Simulation summary

the gas-phase protolysis Ir(EtCp)(chd) + CH3OH → Ir(CH3O)(chd) + EtCpH, EtCpH: 1-ethylcyclopentadiene, chd: 1,3-cyclohexadiene by PBE0-D3(BJ)//ωB97X-D3(BJ) (remark: the same calculation in ωB97M-V missed its lab check on activation energies; the saddle lies below the separated products; part of the path wasn't followed, so the barrier may be higher) → enthalpy barrier at 298 K with respect to the free reactants on the singlet potential energy surface 131.3 kJ/mol
gas-phase reaction W(SiMe3)Cl5 → WCl5 + SiMe3 by ωB97M(2)//PBE0-D3(BJ) (remark: not checked against measurements; spin-orbit coupling is treated only roughly) → ΔH_diss(298 K) of the bond 152.3 kJ/mol
a-In–Ga–Zn–O with cation ratio In:Ga:Zn = 1:4:1, O atom (bonded to 3 Ga at 1.84 to 1.98 Å), melt-quench model no. 1, without defects by r²SCAN with semicore states (remark: such values missed their lab check; a learned potential made the glass) → C_Q(¹⁷O) 6.18 MHz
free-standing rs-MgO(100) (bulk space group Fm-3m, thickness of 8 cation layers), both faces substituted, each with 2 × (NH instead of O) per 35 Å², 2×2 cell by LDA on r²SCAN+rVV10 geometries (remark: not checked against measurements; sensitive to the arrangement of H) → size of the vacuum-level shift from one face to the other 0.00 eV
non-crystalline Ga-Zn oxide of metal composition Ga:Zn = 1:5, O atom (bonded to 4 Zn; 3.02 Å from the defect) at an O vacancy holding one H (charge -1; as H on metal; the missing O was bonded to 2 Ga and 1 Zn; nearest metals Ga at 1.7 Å, Zn at 1.8 Å, Ga at 2.5 Å, Zn at 3.1 Å and Zn at 3.3 Å) by r²SCAN (remark: such values missed their lab check; a learned potential made the glass; metals trap two of the electrons, and in HSE06 such forms are almost never as stable as charge +1) → C_Q(¹⁷O) 2.24 MHz, η_Q 0.76
antipolar o-Hf0.5Zr0.5O2 (Pbca) with 12.5% of cation sites occupied by Ga and 12.5% by Ta, cell and ions relaxed to zero stress, single Hf12Zr12Ga4Ta4O64 SQS cell by DFT-LDA (remark: not checked against measurements) → ΔE vs. Pca2_1 6.8 meV per formula unit
clean Mo(110) surface, recoil ejection of Mo from the surface, kick along the outward normal to the Mo atom, which has 10 Mo-Mo bonds to the surface and is outermost, 0.84 nm² cell at 0 K by RPBE on r²SCAN geometries (remark: the same calculation in r2SCAN missed its lab check on differences between elements' cohesive energies) → unrelaxed removal energy of neutral Mo (all atoms fixed) 7.08 eV
a rearranged form of amorphous SiO2 with OH, after replacing 2.8 OH per nm² by Cl, 1.45 nm² cell by r²SCAN+rVV10 (remark: a rebuilt layer, which a real surface needn't reach; one patch of a glass that a learned potential made) → Q_Bader (mean, before modification) of surface Si that ends up bonded to 1 added Cl 3.35 e, q_Si from Bader analysis, averaged over surface Si with 1 bonded added Cl, after modification 3.30 e, mean Si–O back-bond length before modification, for back bonds that stay intact, surface Si bonded to 1 of the added Cl 1.627 Å, mean interatomic distance along intact Si–O back bonds in the modified surface, for surface Si binding 1 added Cl 1.623 Å
OH-terminated amorphous Al2O3 (7.2 OH nm⁻²), reaction [C5H7O2]* + Hf(NMe2)4 → NMe2* + [C5H7O2]Hf(NMe2)3* (Hf(NMe2)4 = tetrakis(dimethylamido)hafnium) at a full inhibitor layer of acetylacetone (enol) (bound by Hacac + OH* → C5H7O2* + H2O; 3.6 per nm²), A = 1.11 nm², P = 10 Pa by transition-state theory on optB88-vdW//r²SCAN+rVV10 (remark: not checked against measurements; a higher saddle may lie on the way; from a constrained structure, not a true saddle; one patch of a glass that a learned potential made; the slab has a lower form; with estimated vibrations) → log10(k/s⁻¹) from the adsorbed state at 250 °C -1.6
anatase-phase TiO2/SiO2 superlattice with (001) interfaces, 3 and 1 cation planes in turn, stress-free, space group C2, the ideal anatase cell's axes a ≤ b by DFT-LDA (remark: the same calculation in r2SCAN+rVV10 missed its lab check) → frequency of the soft mode polarized along a 468 cm^-1, soft TO mode frequency for E ∥ b 468 cm^-1, soft-mode frequency (E ∥ c) 451 cm^-1, soft-mode share of the a-axis lattice permittivity 0.18, relative contribution of the soft mode to the lattice dielectric constant along b 0.18, relative contribution of the soft mode to the lattice dielectric constant along c 0.67
loss of O⁻ from IrO2I on gas-phase electron attachment to leave neutral IrOI by B2GP-PLYP-D3(BJ)//ωB97X-D3(BJ) (remark: not checked against measurements; includes a large, rough spin-orbit shift; a ground state's spin is unsure) → thermochemical onset at 0 K 4.26 eV
hafnium monovacancy on the mixed hafnium–silicon termination of FeB-type HfSi(001), unreconstructed surface, lowest-energy termination by GGA-PBEsol (remark: the same calculation in r2SCAN missed its lab check on pure metals' adatoms; a lower path may exist; this ideal face wouldn't be stable in equilibrium) → migration barrier across [010] 3.34 eV, activation energy for diffusion perpendicular to [010] (formation + migration), stoichiometric crystal at 300 °C 4.02 eV